First-principles data

## a-InGaZnO (In:Ga:Zn = 4:1:1), O atom (bonded to 3 In and 1 Zn at 1.95 to 2.25 Å), defect-free, quenched sample 1
HSE06 on r2SCAN geometries results
remark: such values missed their lab check; a learned potential made the glass
quadrupole coupling C_Q of ¹⁷O: -1.96 MHz

## amorphous InGaZnO4 (cooled at 3 K/ps), O atom (neighbours Ga at 1.74 Å (which has 3 O), Zn at 1.95 Å (4 O), Zn at 2.00 Å (4 O); 3.03 Å from the defect) at an O vacancy (charge +2; the missing O was bonded to 1 In, 1 Ga and 1 Zn; nearest metals Zn at 2.2 Å, Ga at 2.5 Å, In at 2.7 Å, Ga at 3.2 Å and In at 3.4 Å)
r²SCAN results
remark: such values missed their lab check; a learned potential made the glass
quadrupole coupling C_Q of ¹⁷O: 5.72 MHz
field-gradient asymmetry η: 0.70

## a-InGaZnO (In:Ga:Zn = 2:2:1), O atom (bonded to 1 In, 2 Ga and 1 Zn; 3.46 Å from the defect) at interstitial H (charge -1; as a hydroxyl; nearest metals Ga at 2.7 Å, Zn at 2.7 Å, In at 2.9 Å, In at 2.9 Å and In at 3.1 Å)
LAK on r2SCAN geometries results
remark: such values missed their lab check; a learned potential made the glass; metals trap two of the electrons, and in HSE06 such forms are almost never as stable as charge +1
quadrupole coupling C_Q of ¹⁷O: 4.48 MHz

## a-InGaZnO (In:Ga:Zn = 3:1:1), O atom (bonded to 2 In and 1 Ga at 1.84 to 2.16 Å), defect-free, quenched sample 4
HSE06 on r2SCAN geometries results
remark: such values missed their lab check; a learned potential made the glass
quadrupole coupling C_Q of ¹⁷O: 5.00 MHz